formula	case	functional	remark	result
pristine (100) surface of TiN	reaction Mo(CO)6 → Mo(CO)5* + CO* at a full inhibitor layer of 1-hexyne (bound by BuCCH → C6H9* + ½ H2; 5.6 per nm²), less one molecule per cell,, at a gas pressure of 10 Pa, in a 1.78 nm² simulation cell	transition-state theory on r2SCAN+rVV10	not checked against measurements; from a constrained structure, not a true saddle; the product can fall back, so it assumes a further step that takes 1 s; with estimated vibrations	log10 of the net rate per site in s⁻¹ at 150 °C, ignoring competing reactions -16.7; log10 of the net rate per site in s⁻¹ at 250 °C, ignoring competing reactions -16.6; log10 of the net rate per site in s⁻¹ at 350 °C, ignoring competing reactions -16.4
bare Ru(0001)	reaction Hf(NMe2)4 → C8H23HfN4* + H* (by C-H scission; Hf(NMe2)4 = tetrakis(dimethylamido)hafnium) at a full inhibitor layer of 1,3-diisopropylimidazol-2-ylidene (bound by IiPr → C9H15N2* + ½ H2; 1.9 per nm²), less one molecule per cell,, 1.57 nm² cell, gas at 10 Pa	transition-state theory on optB88-vdW//r2SCAN+rVV10	not checked against measurements; from a constrained structure, not a true saddle; the top may be a constrained point on the way into the layer; with estimated vibrations	base-10 logarithm of the unimolecular rate constant from the adsorbed state in s⁻¹ at 250 °C 5.9; log10 of the reverse rate constant in s⁻¹ at 250 °C 6.0; log10 of the reactive uptake coefficient at 250 °C -1.6
(101)-oriented α-cristobalite SiO2 capped with 4.9 OCH3 per nm² of surface	reaction OMe* + MoOCl4 → Cl* + MoOCl3(OMe), cell footprint 1.63 nm²	r2SCAN+rVV10	-	Cl-Si distance of the bond formed in the reaction, in the product geometry 2.03 Å
clean (001) surface of C54-type TiSi2	reaction Hf(NMe2)4 → Hf(NMe2)3* + NMe2* (Hf(NMe2)4 = tetrakis(dimethylamido)hafnium) at a full inhibitor layer of butylphosphonic acid (bound by BuPO3H2 → PC4H10O3* + H*; 3.8 per nm²), cell footprint 1.57 nm²	r2SCAN+rVV10	not checked against measurements; from a constrained structure, not a true saddle; the slab has a lower form; the top may be a constrained point on the way into the layer	ΔE‡ relative to the separated reactants 1.10 eV; energy barrier with respect to the adsorbed state 1.95 eV; increase in TS energy caused by the inhibitor, relative to the uninhibited surface, each at its best site 3.92 eV